DFT results

When Na3YP2O8 (C2/m) is calculated with DFT-r2SCAN, the conduction-band effective mass is 0.51 m_0.

When BaSbBiO$_6$ (P312, no. 149) is calculated with DFT-r2SCAN, the formation energy from the elements is -1.8 eV atom⁻¹.

We ran PET-MAD-S 1.6 (machine-learned potential) on T′-phase lanthanum copper oxide (+1% (110) biaxial strain) and found that its total energy per atom referenced to zero strain is 2.335 meV atom⁻¹ and its average in-plane stress (tensile positive) is 2.614 GPa.

We ran AM05 on the zirconium cobalt germanide ZrCoGe (P4/nmm, no. 129) and found that its average DOS within approximately ±0.2 eV of the Fermi level is 0.903 states/eV per atom.

We ran MACE-MPA-0 (machine-learned potential) on BaY2O4 (Cmcm) and found that its formation energy from the elements is -3.4 eV atom⁻¹.

When the lead tin sulfide PbSn$_4$S$_5$ (C2/m, no. 12) is calculated with PET-MAD-S 1.6 (machine-learned potential), the formation energy from the elements is -0.5 eV atom⁻¹.

We ran DFT (LDA) on the indium lead fluoride In$_2$PbF$_4$ (I4/mmm, no. 139) and found that its volume per atom is 17 Å^3/atom.

We ran DFT-PBEsol on Cu$_2$CdGeS$_2$Se$_2$ (Fmm2, no. 42) (-1.2% (001) biaxial strain) (remark: without LO-TO splitting) and found that its ω$_{max}$(Γ) is 338 cm-1.

We ran HSE12s on the Ta-Nb-Mo compound TaNb$_2$Mo$_3$ (Amm2, no. 38) and found that its computed electronic band gap is 0.0 eV.

We ran DFT-PBEsol on the Hf-Pt compound HfPt$_2$ (Fmmm, no. 69) and found that its volume per atom is 17 Å^3/atom.

When SrPb2O2Br2 (C2/m) is calculated with r²SCAN+rVV10, the formation energy from the elements is -1.9 eV atom⁻¹.

When H$_3$OI (R3m, no. 160) is calculated with HSE06+BSE, the E$_b$ (lowest direct exciton) is 0.545 eV, the lowest bright exciton energy is 4.418 eV and the index of refraction at 589 nm (excitons included) is 1.881.

When the Ca-Mg-Pd compound Ca$_2$Mg$_3$Pd$_2$ (C2/m, no. 12) is calculated with DFT-r2SCAN, the shortest Ca–neighbor distance in the first coordination shell is 3.023 Å and the maximum distance from Ca to its first-shell neighbors is 3.785 Å.

We ran CAM-B3LYP on the magnesium tin zinc oxide Mg$_4$SnZnO$_6$ (C2/m, no. 12) and found that its computed electronic band gap is 4.8 eV.

When the hafnium manganese oxide Hf$_3$MnO (Pm-3m, no. 221) is calculated with MACE-MPA-0 (machine-learned potential) (remark: without LO-TO splitting), the ω$_{max}$(Γ) is 428 cm-1.

We ran r²SCANh on the indium bismuth oxide InBiO$_3$ (R-3, no. 148) (at p = 2 GPa) and found that its computed electronic band gap is 2.9 eV.

We ran DFT-HSE06 on Al$_4$AsS$_3$ (I4/mmm, no. 139) (+3.6% [001] uniaxial strain, lateral dimensions fixed) (remark: without LO-TO splitting) and found that its ω$_{max}$(Γ) is 291 cm-1.

When hcp Ru (P63/mmc) (+1% uniaxial strain along [1-100]) is calculated with GFN1-xTB (tight binding) (remark: without LO-TO splitting), the ω$_{max}$(Γ) is 196 cm-1.

We ran DFT-PBEsol on TaSi$_2$ (tantalum disilicide) (Cmcm, no. 63) (at the lattice parameters of ZrSi$_2$) and found that its lowest zone-centre optic mode frequency (negative when imaginary) is 30.75 cm-1.

When the Ca-Ir-Sn compound CaIrSn$_3$ (I4mm, no. 107) is calculated with DFT-r2SCAN, the formation energy from the elements is -0.4 eV atom⁻¹.

When the Ag-Cu compound Ag$_7$Cu (Fmmm, no. 69) is calculated with PET-OMAD-S (machine-learned potential), the lowest zone-centre optic mode frequency (negative when imaginary) is 71.52 cm-1.

We ran DFT-PBEsol on Hf5BN4 (I4/m) (at 3 GPa) and found that its volume per atom is 12 Å^3/atom.

We ran DFT-HSE06 on the Fe-Ni-Al compound FeNiAl$_2$ (P4/mmm, no. 123) (remark: without LO-TO splitting) and found that its ω$_{max}$(Γ) is 428 cm-1.

We ran DFT-HSE06 on PbGe$_2$Si$_5$ (Cm, no. 8) (at the lattice parameters of Sn$_2$PbSi$_5$) and found that its computed minimum direct band gap is 0.387 eV.